Relaxed structures from a DFT study of F at the Σ5 (001) twist grain boundary in fcc Cu

They can include metastable forms and reference structures, such as a clean host or a free molecule. Learned potentials proposed many of the starting structures, and made any amorphous part.

A periodic cell (Cu150F), relaxed in r2SCAN with the first 20 atoms held:
151
Lattice="5.6536 5.6536 0 -5.6536 5.6536 0 -2.8221 -0.5261 27.4167" pbc="T T T"
Cu 0.778 2.521 0.184
Cu -0.217 4.824 0.183
Cu -3.695 6.005 0.18
Cu 1.959 6.004 0.18
Cu -1.391 6.999 0.187
Cu 4.263 6.999 0.187
Cu 0.778 8.175 0.184
Cu -0.217 10.479 0.183
Cu -1.39 2.632 25.441
Cu -3.695 3.625 25.447
Cu -5.87 4.803 25.442
Cu -0.216 4.804 25.442
Cu -4.876 7.107 25.445
Cu 0.778 7.106 25.445
Cu -1.39 8.286 25.441
Cu -3.695 9.279 25.447
Cu -2.543 0.307 25.665
Cu -2.543 5.96 25.665
Cu -5.37 3.142 27.379
Cu 0.284 3.142 27.379
Cu -0.875 3.121 1.915
Cu -4.217 4.234 1.914
Cu 1.437 4.233 1.914
Cu -1.991 5.348 1.914
Cu 3.664 5.349 1.914
Cu -3.102 7.658 1.915
Cu 2.553 7.66 1.915
Cu -0.875 8.776 1.916
Cu 0.283 0.849 1.978
Cu 0.283 6.503 1.978
Cu -1.422 1.421 3.715
Cu 0.847 2.557 3.712
Cu -2.548 3.68 3.724
Cu 3.107 3.681 3.722
Cu -0.286 4.803 3.709
Cu -3.669 5.94 3.714
Cu 1.987 5.944 3.711
Cu -1.423 7.074 3.71
Cu 0.847 8.213 3.712
Cu -0.285 10.457 3.714
Cu 0.281 0.855 5.494
Cu -0.849 3.119 5.498
Cu -4.244 4.25 5.505
Cu 1.41 4.255 5.493
Cu -1.979 5.379 5.497
Cu 3.674 5.382 5.503
Cu 0.28 6.511 5.483
Cu -3.113 7.642 5.499
Cu 2.54 7.643 5.505
Cu -0.852 8.77 5.5
Cu -1.413 1.432 7.282
Cu 0.845 2.568 7.275
Cu -2.536 3.691 7.286
Cu -0.281 4.824 7.281
Cu -3.67 5.946 7.284
Cu 1.966 5.95 7.281
Cu -1.415 7.072 7.282
Cu 0.835 8.202 7.281
Cu -2.554 9.345 7.278
Cu -0.29 10.467 7.288
Cu -4.257 4.235 9.047
Cu -5.357 6.526 9.04
Cu 2.541 7.649 9.05
Cu -3.109 7.657 9.048
Cu -0.826 3.151 9.093
Cu 1.404 4.271 9.091
Cu -1.956 5.383 9.093
Cu 3.657 5.383 9.056
Cu 0.267 6.516 9.09
Cu -0.883 8.766 9.076
Cu -1.352 1.42 10.79
Cu 0.919 2.528 10.847
Cu -2.616 3.68 10.784
Cu -5.943 4.818 10.782
Cu -3.668 5.93 10.836
Cu 2.014 6.034 10.845
Cu -1.509 7.11 10.876
Cu 0.781 8.176 10.888
Cu -2.621 9.399 10.928
Cu -0.203 4.848 10.986
F -1.676 2.774 12.556
Cu -4.331 4.217 12.611
Cu -2.09 5.232 12.629
Cu 3.812 5.476 12.607
Cu -5.268 6.4 12.601
Cu -0.91 8.94 12.621
Cu -0.241 6.686 12.868
Cu 2.153 7.505 12.93
Cu -3.072 7.632 12.86
Cu 1.512 5.101 12.995
Cu 0.295 3.122 13.113
Cu -5.949 4.82 14.597
Cu -0.334 4.867 14.737
Cu -1.444 2.514 14.827
Cu 2.038 3.616 14.803
Cu -3.663 3.678 14.828
Cu 3.073 5.933 14.833
Cu -2.59 5.962 14.82
Cu -4.791 7.078 14.836
Cu -1.396 8.13 14.808
Cu 0.879 7.082 14.924
Cu -0.845 0.825 16.555
Cu -3.092 1.989 16.619
Cu 0.265 3.125 16.554
Cu -1.981 4.255 16.571
Cu 1.41 5.34 16.592
Cu -4.265 5.37 16.571
Cu -0.853 6.497 16.608
Cu -3.107 7.635 16.615
Cu 0.271 8.796 16.576
Cu -1.955 9.887 16.553
Cu -1.406 2.55 18.366
Cu -3.678 3.686 18.367
Cu 1.976 3.677 18.361
Cu -5.938 4.814 18.367
Cu -0.286 4.803 18.368
Cu -2.553 5.936 18.368
Cu 3.116 5.931 18.358
Cu -4.817 7.075 18.358
Cu 0.849 7.074 18.355
Cu -1.409 8.211 18.372
Cu -0.85 0.858 20.145
Cu -3.11 1.985 20.135
Cu -1.978 4.247 20.143
Cu -4.244 5.38 20.144
Cu 1.413 5.378 20.138
Cu -0.847 6.512 20.138
Cu -3.113 7.641 20.138
Cu -1.979 9.903 20.145
Cu -5.37 3.118 20.152
Cu 0.284 3.118 20.155
Cu -2.546 0.296 21.915
Cu -1.423 2.556 21.925
Cu -3.667 3.686 21.924
Cu -5.937 4.825 21.926
Cu -0.283 4.826 21.924
Cu -2.545 5.949 21.911
Cu -4.806 7.071 21.926
Cu 0.848 7.071 21.922
Cu -1.421 8.208 21.925
Cu -3.666 9.341 21.925
Cu -3.101 1.97 23.719
Cu -5.369 3.125 23.655
Cu 0.284 3.125 23.654
Cu -1.989 4.282 23.716
Cu -4.214 5.396 23.717
Cu 1.439 5.396 23.717
Cu -6.527 6.508 23.716
Cu -0.873 6.508 23.715
Cu -3.101 7.623 23.717
Cu -1.989 9.935 23.716

A periodic cell (Cu149F), relaxed in r2SCAN with the first 20 atoms held:
150
Lattice="5.6536 5.6536 0 -5.6536 5.6536 0 -2.8221 -0.5261 27.4167" pbc="T T T"
Cu 0.778 2.521 0.184
Cu -0.217 4.824 0.183
Cu -3.695 6.005 0.18
Cu 1.959 6.004 0.18
Cu -1.391 6.999 0.187
Cu 4.263 6.999 0.187
Cu 0.778 8.175 0.184
Cu -0.217 10.479 0.183
Cu -1.39 2.632 25.441
Cu -3.695 3.625 25.447
Cu -5.87 4.803 25.442
Cu -0.216 4.804 25.442
Cu -4.876 7.107 25.445
Cu 0.778 7.106 25.445
Cu -1.39 8.286 25.441
Cu -3.695 9.279 25.447
Cu -2.543 0.307 25.665
Cu -2.543 5.96 25.665
Cu -5.37 3.142 27.379
Cu 0.284 3.142 27.379
Cu -0.865 3.104 1.922
Cu -4.209 4.215 1.915
Cu 1.447 4.215 1.916
Cu -1.981 5.331 1.917
Cu 3.673 5.331 1.918
Cu -3.093 7.641 1.921
Cu 2.56 7.641 1.921
Cu -0.865 8.758 1.922
Cu 0.292 0.832 1.983
Cu 0.292 6.486 1.981
Cu -1.406 1.385 3.722
Cu 0.865 2.525 3.722
Cu -2.529 3.647 3.731
Cu 3.124 3.646 3.731
Cu -0.267 4.77 3.719
Cu -3.651 5.906 3.72
Cu 2.003 5.907 3.721
Cu -1.406 7.038 3.721
Cu 0.864 8.177 3.721
Cu -0.268 10.423 3.721
Cu 0.307 0.806 5.501
Cu -0.824 3.069 5.513
Cu -4.218 4.201 5.513
Cu 1.436 4.202 5.514
Cu -1.953 5.329 5.512
Cu 3.699 5.328 5.514
Cu 0.306 6.46 5.502
Cu -3.088 7.59 5.511
Cu 2.566 7.591 5.512
Cu -0.824 8.721 5.512
Cu -1.38 1.357 7.292
Cu 0.879 2.491 7.298
Cu -2.514 3.624 7.298
Cu -0.252 4.753 7.307
Cu -3.646 5.882 7.297
Cu 2.005 5.886 7.3
Cu -1.38 7.009 7.295
Cu 0.878 8.144 7.297
Cu -2.513 9.272 7.297
Cu -0.249 10.406 7.303
Cu -0.813 3.036 9.084
Cu -4.197 4.176 9.095
Cu 1.457 4.174 9.091
Cu -1.946 5.307 9.092
Cu 3.708 5.306 9.078
Cu -5.329 6.438 9.089
Cu 0.315 6.439 9.097
Cu -3.064 7.56 9.08
Cu 2.583 7.573 9.075
Cu -0.807 8.685 9.084
Cu -5.909 4.732 10.839
Cu -0.253 4.721 10.848
Cu -1.394 1.336 10.885
Cu 0.918 2.446 10.867
Cu -2.502 3.572 10.898
Cu -3.616 5.881 10.903
Cu 2.053 5.886 10.873
Cu -1.395 6.991 10.929
Cu 0.911 8.121 10.879
Cu -2.48 9.224 10.874
Cu 1.473 4.173 12.55
Cu -0.707 2.982 12.624
Cu -4.246 4.215 12.621
Cu -5.377 6.382 12.627
Cu 0.387 6.42 12.565
Cu -1.98 5.184 12.657
Cu 3.712 5.232 12.666
Cu -0.729 8.692 12.663
Cu -3.046 1.973 12.863
Cu -3.083 7.596 12.857
F -0.562 5.502 14.195
Cu -5.94 4.852 14.587
Cu -1.477 2.574 14.827
Cu -3.622 3.742 14.824
Cu 1.972 3.755 14.814
Cu -2.683 6.048 14.821
Cu 3.006 6.028 14.791
Cu -4.847 7.246 14.759
Cu 0.818 7.287 14.768
Cu -1.524 8.284 14.84
Cu -0.862 0.906 16.53
Cu -4.303 5.439 16.541
Cu -3.156 2.046 16.594
Cu 0.232 3.21 16.556
Cu -2.006 4.321 16.587
Cu 1.357 5.455 16.559
Cu -0.889 6.588 16.584
Cu -3.169 7.714 16.599
Cu 0.223 8.865 16.55
Cu -2.008 10.008 16.555
Cu -1.44 2.607 18.342
Cu 1.94 3.753 18.344
Cu -0.315 4.877 18.344
Cu -2.584 6.001 18.345
Cu 0.808 7.137 18.347
Cu -2.568 0.355 18.354
Cu -3.719 3.743 18.354
Cu -5.967 4.878 18.352
Cu -4.846 7.13 18.354
Cu -1.451 8.28 18.352
Cu -0.873 0.909 20.138
Cu -3.137 2.037 20.125
Cu -5.4 3.165 20.142
Cu 0.256 3.169 20.139
Cu -2.002 4.296 20.128
Cu -4.264 5.426 20.134
Cu 1.387 5.429 20.131
Cu -0.877 6.561 20.131
Cu -3.139 7.691 20.125
Cu -2.005 9.955 20.131
Cu -2.562 0.329 21.908
Cu -1.439 2.591 21.918
Cu -3.684 3.72 21.917
Cu -5.954 4.857 21.917
Cu -0.302 4.859 21.916
Cu -2.562 5.982 21.906
Cu -4.822 7.106 21.918
Cu 0.83 7.105 21.915
Cu -1.441 8.244 21.918
Cu -3.685 9.375 21.915
Cu 0.275 3.144 23.65
Cu -3.109 1.987 23.712
Cu -5.379 3.143 23.651
Cu -1.998 4.299 23.714
Cu -4.225 5.413 23.713
Cu 1.429 5.413 23.712
Cu -6.535 6.525 23.712
Cu -0.882 6.525 23.711
Cu -3.11 7.64 23.712
Cu -1.998 9.952 23.714

A periodic cell (Cu149F), relaxed in r2SCAN with the first 20 atoms held:
150
Lattice="5.6536 5.6536 0 -5.6536 5.6536 0 -2.8221 -0.5261 27.4167" pbc="T T T"
Cu 0.778 2.521 0.184
Cu -0.217 4.824 0.183
Cu -3.695 6.005 0.18
Cu 1.959 6.004 0.18
Cu -1.391 6.999 0.187
Cu 4.263 6.999 0.187
Cu 0.778 8.175 0.184
Cu -0.217 10.479 0.183
Cu -1.39 2.632 25.441
Cu -3.695 3.625 25.447
Cu -5.87 4.803 25.442
Cu -0.216 4.804 25.442
Cu -4.876 7.107 25.445
Cu 0.778 7.106 25.445
Cu -1.39 8.286 25.441
Cu -3.695 9.279 25.447
Cu -2.543 0.307 25.665
Cu -2.543 5.96 25.665
Cu -5.37 3.142 27.379
Cu 0.284 3.142 27.379
Cu -0.874 3.118 1.922
Cu -4.217 4.23 1.919
Cu 1.437 4.229 1.92
Cu -1.99 5.346 1.921
Cu 3.664 5.345 1.92
Cu -3.102 7.654 1.924
Cu 2.551 7.654 1.923
Cu -0.874 8.772 1.921
Cu 0.283 0.845 1.983
Cu 0.283 6.5 1.984
Cu -1.422 1.41 3.724
Cu 0.846 2.55 3.725
Cu -2.547 3.674 3.735
Cu 3.109 3.675 3.735
Cu -0.285 4.797 3.726
Cu -3.671 5.932 3.725
Cu 1.985 5.934 3.725
Cu -1.423 7.068 3.725
Cu 0.845 8.208 3.724
Cu -0.286 10.451 3.727
Cu 0.282 0.845 5.514
Cu -0.853 3.104 5.514
Cu -4.243 4.239 5.525
Cu 1.412 4.24 5.515
Cu -1.982 5.371 5.515
Cu 3.673 5.372 5.524
Cu 0.282 6.504 5.504
Cu -3.114 7.632 5.52
Cu 2.54 7.632 5.519
Cu -0.854 8.762 5.524
Cu -1.419 1.407 7.306
Cu 0.84 2.549 7.312
Cu -2.54 3.675 7.313
Cu -0.285 4.806 7.291
Cu -3.682 5.939 7.307
Cu 1.966 5.935 7.312
Cu -1.414 7.059 7.312
Cu 0.845 8.2 7.307
Cu -2.546 9.327 7.308
Cu -0.286 10.459 7.322
Cu -0.865 3.064 9.094
Cu -4.241 4.24 9.11
Cu 1.452 4.227 9.094
Cu -2.028 5.383 9.093
Cu 3.665 5.372 9.109
Cu -5.375 6.506 9.111
Cu 0.291 6.548 9.094
Cu -3.113 7.632 9.103
Cu 2.539 7.633 9.102
Cu -0.853 8.758 9.111
F -0.285 4.816 10.402
Cu -1.423 1.432 10.921
Cu 0.894 2.492 10.934
Cu -2.598 3.625 10.933
Cu -5.944 4.807 10.86
Cu -3.663 5.941 10.92
Cu 2.026 5.99 10.935
Cu -1.471 7.12 10.936
Cu 0.849 8.181 10.92
Cu -2.567 9.325 10.919
Cu -0.784 3.141 12.636
Cu 1.371 4.309 12.629
Cu -1.954 5.302 12.638
Cu 0.209 6.474 12.639
Cu -4.264 4.322 12.664
Cu 3.681 5.289 12.671
Cu -5.459 6.484 12.667
Cu -0.771 8.784 12.665
Cu -3.113 1.984 12.879
Cu -3.115 7.639 12.878
Cu -5.939 4.82 14.589
Cu -0.287 4.819 14.56
Cu -1.433 2.503 14.803
Cu -3.616 3.664 14.819
Cu 2.038 3.682 14.796
Cu -2.607 5.969 14.8
Cu 3.051 5.987 14.821
Cu -4.78 7.147 14.815
Cu 0.86 7.146 14.798
Cu -1.448 8.156 14.821
Cu -0.836 0.849 16.542
Cu 0.272 3.156 16.539
Cu -1.954 4.267 16.541
Cu -4.263 5.376 16.54
Cu 1.384 5.381 16.538
Cu -0.84 6.492 16.539
Cu 0.268 8.801 16.541
Cu -1.961 9.927 16.542
Cu -3.113 1.998 16.602
Cu -3.113 7.651 16.6
Cu -1.407 2.565 18.339
Cu -3.678 3.7 18.339
Cu 1.976 3.701 18.339
Cu -5.937 4.824 18.344
Cu -0.283 4.824 18.35
Cu -2.545 5.948 18.336
Cu 3.107 5.949 18.338
Cu -4.814 7.086 18.339
Cu 0.837 7.086 18.339
Cu -1.408 8.218 18.338
Cu -0.85 0.868 20.125
Cu -3.112 1.998 20.117
Cu -5.371 3.13 20.134
Cu 0.283 3.128 20.134
Cu -1.979 4.258 20.125
Cu -4.242 5.39 20.125
Cu 1.412 5.39 20.125
Cu -0.851 6.522 20.125
Cu -3.112 7.651 20.117
Cu -1.978 9.912 20.124
Cu -2.546 0.302 21.902
Cu -1.422 2.562 21.912
Cu -3.667 3.695 21.912
Cu -5.936 4.833 21.913
Cu -0.284 4.833 21.913
Cu -2.546 5.956 21.902
Cu -4.805 7.079 21.912
Cu 0.848 7.08 21.911
Cu -1.423 8.216 21.912
Cu -3.667 9.347 21.911
Cu -5.369 3.129 23.648
Cu 0.284 3.129 23.648
Cu -3.101 1.974 23.711
Cu -1.989 4.284 23.71
Cu -4.215 5.4 23.712
Cu 1.438 5.4 23.711
Cu -6.526 6.512 23.709
Cu -0.874 6.512 23.709
Cu -3.101 7.628 23.711
Cu -1.99 9.937 23.709

A periodic cell (Cu149F), relaxed in r2SCAN with the first 20 atoms held:
150
Lattice="5.6536 5.6536 0 -5.6536 5.6536 0 -2.8221 -0.5261 27.4167" pbc="T T T"
Cu 0.778 2.521 0.184
Cu -0.217 4.824 0.183
Cu -3.695 6.005 0.18
Cu 1.959 6.004 0.18
Cu -1.391 6.999 0.187
Cu 4.263 6.999 0.187
Cu 0.778 8.175 0.184
Cu -0.217 10.479 0.183
Cu -1.39 2.632 25.441
Cu -3.695 3.625 25.447
Cu -5.87 4.803 25.442
Cu -0.216 4.804 25.442
Cu -4.876 7.107 25.445
Cu 0.778 7.106 25.445
Cu -1.39 8.286 25.441
Cu -3.695 9.279 25.447
Cu -2.543 0.307 25.665
Cu -2.543 5.96 25.665
Cu -5.37 3.142 27.379
Cu 0.284 3.142 27.379
Cu -0.866 3.108 1.923
Cu -4.208 4.22 1.92
Cu 1.445 4.22 1.919
Cu -1.981 5.336 1.92
Cu 3.672 5.335 1.919
Cu -3.093 7.645 1.923
Cu 2.561 7.645 1.924
Cu -0.865 8.762 1.924
Cu 0.291 0.837 1.984
Cu 0.291 6.49 1.983
Cu -1.405 1.393 3.727
Cu 0.864 2.533 3.726
Cu -2.531 3.656 3.736
Cu 3.124 3.655 3.735
Cu -0.269 4.778 3.724
Cu -3.652 5.916 3.726
Cu 2.001 5.915 3.725
Cu -1.406 7.047 3.728
Cu 0.863 8.186 3.726
Cu -0.268 10.432 3.725
Cu 0.305 0.819 5.511
Cu -0.826 3.081 5.518
Cu -4.219 4.214 5.521
Cu 1.435 4.214 5.518
Cu -1.955 5.34 5.521
Cu 3.699 5.342 5.519
Cu 0.304 6.472 5.508
Cu -3.088 7.605 5.519
Cu 2.565 7.605 5.519
Cu -0.825 8.734 5.521
Cu -1.384 1.375 7.303
Cu 0.875 2.509 7.305
Cu -2.515 3.637 7.309
Cu -0.251 4.77 7.312
Cu -3.646 5.901 7.309
Cu 2.006 5.901 7.304
Cu -1.382 7.026 7.306
Cu 0.875 8.159 7.306
Cu -2.514 9.293 7.307
Cu -0.254 10.425 7.315
Cu -0.812 3.062 9.097
Cu -4.201 4.192 9.094
Cu 1.459 4.197 9.098
Cu -1.94 5.323 9.104
Cu 3.701 5.329 9.1
Cu -5.339 6.471 9.1
Cu 0.323 6.456 9.106
Cu -3.073 7.591 9.088
Cu 2.579 7.581 9.094
Cu -0.815 8.71 9.098
Cu -5.899 4.757 10.837
Cu -1.394 1.387 10.901
Cu 0.92 2.493 10.904
Cu -2.518 3.601 10.899
Cu -0.228 4.738 10.871
Cu -3.627 5.9 10.88
Cu 2.034 5.892 10.929
Cu -1.389 7.018 10.897
Cu 0.907 8.131 10.898
Cu -2.502 9.257 10.917
Cu -4.246 4.253 12.618
Cu 3.78 5.301 12.631
Cu 0.264 6.399 12.629
Cu -5.354 6.451 12.636
Cu -0.745 3.068 12.655
Cu 1.476 4.184 12.682
Cu -1.943 5.231 12.654
Cu -0.74 8.721 12.665
Cu -3.037 7.528 12.789
Cu -3.104 1.955 12.858
Cu -5.935 4.841 14.575
Cu -0.424 4.862 14.599
F 1.801 4.218 14.686
Cu -1.464 2.525 14.823
Cu -3.608 3.719 14.804
Cu -2.648 6.036 14.783
Cu 3.036 6.03 14.791
Cu -4.784 7.264 14.775
Cu 0.785 7.261 14.759
Cu -1.562 8.251 14.819
Cu -0.859 0.872 16.521
Cu -1.983 4.309 16.549
Cu -4.285 5.438 16.524
Cu -0.884 6.562 16.512
Cu 0.231 8.87 16.528
Cu -3.163 2.027 16.585
Cu 0.22 3.167 16.584
Cu 1.329 5.452 16.567
Cu -3.158 7.693 16.61
Cu -1.986 9.965 16.562
Cu -1.451 2.586 18.345
Cu -3.706 3.737 18.328
Cu 1.944 3.738 18.337
Cu -0.314 4.863 18.346
Cu -2.569 5.98 18.343
Cu 3.079 5.98 18.328
Cu -4.844 7.117 18.345
Cu 0.8 7.13 18.337
Cu -1.442 8.255 18.333
Cu -5.955 4.868 18.352
Cu -0.876 0.894 20.128
Cu -3.139 2.021 20.115
Cu -5.394 3.156 20.13
Cu 0.258 3.155 20.135
Cu -2 4.283 20.123
Cu -4.261 5.417 20.126
Cu 1.39 5.418 20.126
Cu -0.875 6.551 20.127
Cu -3.135 7.679 20.12
Cu -2 9.939 20.126
Cu -2.561 0.32 21.902
Cu -1.439 2.581 21.914
Cu -3.682 3.711 21.909
Cu -5.951 4.85 21.914
Cu -0.299 4.851 21.912
Cu -2.561 5.973 21.904
Cu -4.822 7.097 21.911
Cu 0.832 7.099 21.912
Cu -1.437 8.236 21.913
Cu -3.683 9.367 21.909
Cu -5.377 3.139 23.648
Cu 0.276 3.139 23.647
Cu -3.11 1.983 23.71
Cu -1.998 4.294 23.712
Cu -4.222 5.409 23.712
Cu 1.429 5.409 23.71
Cu -6.534 6.521 23.709
Cu -0.881 6.52 23.71
Cu -3.109 7.638 23.708
Cu -1.998 9.948 23.711

A periodic cell (Cu149F), relaxed in r2SCAN with the first 20 atoms held:
150
Lattice="5.6536 5.6536 0 -5.6536 5.6536 0 -2.8221 -0.5261 27.4167" pbc="T T T"
Cu 0.778 2.521 0.184
Cu -0.217 4.824 0.183
Cu -3.695 6.005 0.18
Cu 1.959 6.004 0.18
Cu -1.391 6.999 0.187
Cu 4.263 6.999 0.187
Cu 0.778 8.175 0.184
Cu -0.217 10.479 0.183
Cu -1.39 2.632 25.441
Cu -3.695 3.625 25.447
Cu -5.87 4.803 25.442
Cu -0.216 4.804 25.442
Cu -4.876 7.107 25.445
Cu 0.778 7.106 25.445
Cu -1.39 8.286 25.441
Cu -3.695 9.279 25.447
Cu -2.543 0.307 25.665
Cu -2.543 5.96 25.665
Cu -5.37 3.142 27.379
Cu 0.284 3.142 27.379
Cu -0.882 3.128 1.92
Cu -4.225 4.239 1.921
Cu 1.429 4.239 1.921
Cu -1.997 5.355 1.921
Cu 3.656 5.355 1.922
Cu -3.109 7.665 1.921
Cu 2.544 7.665 1.922
Cu -0.882 8.782 1.921
Cu 0.275 0.857 1.985
Cu 0.275 6.51 1.983
Cu -1.437 1.432 3.725
Cu 0.832 2.57 3.727
Cu -2.561 3.693 3.734
Cu 3.092 3.693 3.735
Cu -0.3 4.815 3.724
Cu -3.684 5.954 3.726
Cu 1.97 5.953 3.726
Cu -1.437 7.086 3.724
Cu 0.83 8.224 3.726
Cu -0.301 10.47 3.726
Cu 0.257 0.875 5.51
Cu -0.872 3.137 5.518
Cu -4.265 4.27 5.519
Cu 1.389 4.271 5.521
Cu -2.001 5.398 5.518
Cu 3.652 5.397 5.52
Cu 0.258 6.529 5.508
Cu -3.136 7.66 5.519
Cu 2.518 7.66 5.517
Cu -0.874 8.791 5.521
Cu -1.444 1.45 7.305
Cu 0.814 2.582 7.306
Cu -2.575 3.712 7.306
Cu 3.077 3.713 7.311
Cu -0.315 4.843 7.312
Cu -3.71 5.974 7.305
Cu 1.945 5.976 7.306
Cu -1.444 7.1 7.304
Cu 0.815 8.235 7.303
Cu -0.313 10.497 7.314
Cu -0.891 3.155 9.105
Cu -4.271 4.285 9.101
Cu 1.371 4.29 9.103
Cu -2.029 5.416 9.097
Cu 3.63 5.421 9.093
Cu -5.408 6.556 9.1
Cu 0.243 6.551 9.097
Cu -3.15 7.675 9.088
Cu 2.506 7.686 9.094
Cu -0.884 8.796 9.098
Cu -5.982 4.857 10.837
Cu -1.477 1.483 10.9
Cu 0.82 2.595 10.896
Cu -2.603 3.722 10.929
Cu -0.343 4.876 10.867
Cu -3.721 6.012 10.919
Cu 1.949 6.013 10.897
Cu -1.487 7.123 10.902
Cu 0.825 8.229 10.899
Cu -2.596 9.367 10.879
Cu -0.831 3.215 12.628
Cu -4.352 4.315 12.627
Cu 1.368 4.382 12.646
Cu 3.671 5.359 12.621
Cu -0.868 8.818 12.637
Cu -2.042 5.433 12.678
Cu -5.484 6.547 12.665
Cu 0.18 6.548 12.652
Cu -3.186 7.747 12.793
Cu -3.12 2.015 12.862
Cu -5.945 4.798 14.576
Cu -0.148 4.779 14.593
F -2.365 5.421 14.678
Cu -1.362 2.391 14.769
Cu -3.609 3.617 14.794
Cu 2.078 3.612 14.781
Cu 3.038 5.931 14.803
Cu -4.673 7.054 14.816
Cu 0.886 7.124 14.818
Cu -1.446 8.038 14.783
Cu -0.803 0.778 16.529
Cu 0.313 3.09 16.513
Cu 1.41 5.34 16.546
Cu 0.287 8.775 16.523
Cu -1.942 9.865 16.525
Cu -3.066 1.967 16.586
Cu -1.904 4.196 16.572
Cu -4.24 5.337 16.558
Cu -0.792 6.48 16.587
Cu -3.072 7.608 16.609
Cu -1.371 2.52 18.337
Cu -3.652 3.668 18.331
Cu 1.996 3.668 18.344
Cu -0.255 4.785 18.347
Cu -2.518 5.911 18.335
Cu 3.135 5.912 18.327
Cu -4.784 7.048 18.334
Cu 0.88 7.063 18.346
Cu -1.382 8.186 18.344
Cu -5.92 4.781 18.352
Cu -3.087 1.974 20.116
Cu -5.347 3.103 20.137
Cu 0.305 3.1 20.136
Cu -1.959 4.23 20.126
Cu -4.222 5.363 20.128
Cu 1.433 5.366 20.124
Cu -6.484 6.494 20.121
Cu -0.828 6.496 20.125
Cu -3.092 7.623 20.119
Cu -1.96 9.885 20.126
Cu -2.532 0.285 21.901
Cu -1.407 2.543 21.913
Cu -3.653 3.676 21.913
Cu -5.925 4.815 21.914
Cu -0.269 4.815 21.912
Cu -2.532 5.938 21.9
Cu -4.791 7.06 21.913
Cu 0.864 7.061 21.914
Cu -1.408 8.198 21.911
Cu -3.653 9.33 21.914
Cu -5.362 3.12 23.648
Cu 0.291 3.12 23.648
Cu -3.093 1.964 23.712
Cu -1.982 4.275 23.708
Cu -4.208 5.39 23.712
Cu 1.446 5.391 23.713
Cu -6.52 6.502 23.709
Cu -0.866 6.503 23.708
Cu -3.094 7.618 23.711
Cu -1.983 9.929 23.71
